| Crystal | System | Method | Remark | Result |
|---|---|---|---|---|
| hydroxylated monoclinic ZrO2(-111), with 4.5 bridging OH per nm² | band of the bend of OH bonded to Hf and two Zr (the lower in wavenumber of 2 such; one mode per cell) at the reacting site after the step O-HfCl3* + H2O → O-HfCl2(OH)* + HCl (earlier: HfCl4 binds at O-H and loses Cl as HCl), 1.3 nm² cell | r²SCAN+rVV10 | such values missed their lab check in r2SCAN+rVV10; the product may have lower forms | harmonic frequency 620 cm^-1 |
| bare monoclinic HfO2(-111) | band of the Hf-F stretch of F bonded to Hf and Mo (mixed with the Mo-F stretch of F bonded to Hf and Mo; the 2nd highest in wavenumber of 3 such; one mode per cell) at the reacting site after the step MoF6 → MoF5* + F*, 1.3 nm² cell | r²SCAN+rVV10 | other bonds also changed, which the equation doesn't show; the product may have lower forms | mean length of the bonds involved in the stretch 2.105 Å; k∥ (Cartesian, interatomic, along the bond) 6.2 eV/Å²; fraction of the band's vibrational character from the assigned motion 24 % |
| O2 on alpha-cristobalite SiO2(101) bearing 4.9 surface Si-H bonds per nm² | coverage 0.61 per nm², reacted: O2H (with H from the surface, on Si) | HSE06-D3//r²SCAN+rVV10 | not checked against measurements; other products may be lower | adsorption energy of the reacted state relative to the gas-phase molecule (negative if exothermic) -2.30 eV |
| the transition state of the gas-phase protolysis Al(C2H5)(NH2)2 + NH3 → Al(NH2)3 + C2H6 | singlet path | ωB97X-D3(BJ) | - | imaginary frequency ν‡ (absolute value) 1495 cm^-1; additional inter-reactant Al–H bond distance 1.79 Å; order of the additional aluminum-hydrogen bond between the two reacting species from Mayer analysis 0.17; Σq_Hirshfeld (atoms of reactant 1) -0.05 e |
| tetragonal P42/nmc HfO2 with Y and P substituting 3.12% and 3.12% of the cations, respectively | cell and ions relaxed to zero stress, single Hf30YPO64 SQS cell | r²SCAN | not checked against measurements; the tetragonal cell is distorted, and is tetragonal only on average; the cell is held, and may deform if free | mean optical dielectric constant 4.63 |
| Li-Ti codoped zincblende GaN with 8.33% and 16.7% of the cations replaced, respectively | cell and ions relaxed to zero stress, single Ga36Ti8Li4N48 SQS cell | PBEsol | not checked against measurements | energy relative to the wurtzite phase 54.8 meV per formula unit |
| clean GaN(10-10) | reaction Ga(CH3)3(g) → Ga(CH3)2* + CH3* (dissociative adsorption; Ga(CH3)2 goes to the N atom and CH3 to the B atom) at two bonded surface atoms (bare B and bare N), 1.32 nm² cell | RPBE//r²SCAN+rVV10 | r2SCAN+rVV10 missed its lab check on barriers | surface reaction barrier from the adsorbed reactant, E_act 0.88 eV; ΔETS with reactants at infinite separation as reference 0.91 eV; reverse activation energy 0.62 eV |
| the reaction CH3N(CH2)CH2CH2N(CH3)CH3* → CH3N(CH3)CH2CH2N(CH2)CH2* + H* on Co/Si-terminated CoSi2(110) | - | harmonic transition-state theory on r²SCAN+rVV10//rev-vdW-DF2 | the same calculation in rev-vdW-DF2 missed its lab check on barriers; the barrier may be too low, as DFT didn't follow the whole path | log₁₀ of the forward rate constant kf (s⁻¹) at 200 °C 3.4; log₁₀ of the forward rate constant kf (s⁻¹) at 300 °C 5.0; log₁₀ of the forward rate constant kf (s⁻¹) at 400 °C 6.2; log10 kb (s⁻¹ per site, unit coverages) at 300 °C 4.4 |
| aqueous reaction of water with Si(NHSiH3)3-NH2 (a model cluster for silicon nitride) that breaks the Si–N bond with the help of H2PO4⁻ | extra explicit waters: 3, etchant: 1 M, mechanism: associative, path: alternative to the lowest found | PBE0-D3(BJ)/SMD//B3LYP-D4 | this method missed its lab check; ωB97M-V's Si-N barriers are far below those from measured etch rates | activation free energy at 25 °C (largest rise from the reactants or any earlier minimum) 52.4 kJ/mol |
| the reaction Al(acac)I2* → AlI2* + acac* on Al/Cu-terminated η2-CuAl(001) (axes b < c < a) | acac: acetylacetonate | optB88-vdW//rev-vdW-DF2 | this method puts whole depositions too far uphill | ΔE_rxn (species adsorbed separately) 0.57 eV |
| 4H-SiC(0001) with a monolayer of H (one on each outermost Si atom) | etch step (*C)3Si• + HF(g) → (*C)3SiF + H(g) (the dangling bond taking F from HF), 0.98 nm² slab model | HSE06-D3(BJ)//r²SCAN+rVV10 | on the hexagonally stacked one of this polytype's two terraces | E_LUMO − E_vac of the slab (after the step, any gaseous product desorbed) -3.29 eV |
| arsenic vacancy (V_As) in the vicinity of the Al2O3/In0.5Ga0.5As(110) interface | at 3.1 Å into In0.5Ga0.5As off interface 1, the In0.5Ga0.5As (110) upper face bordering Al2O3, with bonds to 2 Ga and 2 In | r²SCAN | one site in one model; includes a wider rearrangement of the stack; not converged with the cell's size; the same calculation in HSE06 missed its lab check | effective U for charge state +1 0.45 eV; effective U for charge state 0 0.53 eV; effective U for charge state -1 -0.02 eV; effective U for charge state -2 0.22 eV |